Simulation summary

formula  system  functional  remark  result
Si₂H₆* → SiH₃SiH₂* + H* on Ir(111) with 2.5 Me-amd per nm²  1.61 nm² cell, Me-amd: N,N'-dimethylacetamidinate  r2SCAN+rVV10//rev-vdW-DF2  the same calculation in rev-vdW-DF2 missed its lab check on clean surfaces' barriers; it may split as it lands; the saddle is mainly another motion than the bond's breaking; further bonds break past the saddle  E_TS − E_IS, with the adsorbed reactant as initial state 0.18 eV
MoO₂Cl–Cl bond-breaking step MoO₂Cl₂* → MoO₂Cl* + Cl* on Si-terminated t-MoSi₂(112) with 6.5 CH₃ nm⁻² preadsorbed  surface cell area 1.24 nm²  rev-vdW-DF2  this method missed its lab check on clean surfaces' barriers; the surface itself rearranges; the layer rearranges into a higher form than its reference, and a lower one may exist; it may split as it lands; the layer has a lower arrangement that the search missed; may include a further rebuilding of the surface  E_TS − E_IS, with the adsorbed reactant as initial state 0.22 eV
dissociation of adsorbed cyclo[C(CH₂CH₃)CH₂CH₂CH₂CH] into cyclo[C(CH₂CH₃)CH₂CH₂CHCH]* and H* on Rh(100)  -  RPBE//rev-vdW-DF2  the reactant is unbound in this method, so this means little  E_TS − E_IS, with the adsorbed reactant as initial state 0.35 eV
reaction SiCH₃* → CH₃* + Si* on Ni-terminated δ-Ni₂Si(100) (axes b < a < c) precovered with 2.9 PF₃ per nm²  surface cell area 1.05 nm²  RPBE//rev-vdW-DF2  -  E_TS − E_IS, with the adsorbed reactant as initial state 1.25 eV; reverse barrier referenced to the products adsorbed separately 0.67 eV; ΔE_a,app (covered − clean), with gas-phase reference states 0.52 eV